Calculations on the AlMnPt2(112) surface (space group No. 139) with r²SCAN yield a work function of 4.8 eV.
With r²SCAN, we obtain for the MnTe2(110) surface (space group No. 58) a work function of 5.4 eV.
With r²SCAN, we obtain for the GaCoMn(10-12) surface (space group No. 164) a work function of 4.3 eV.
Calculations on the CrScSr2AsO3(001) surface (space group No. 129) with r²SCAN yield a work function of 2.8 eV.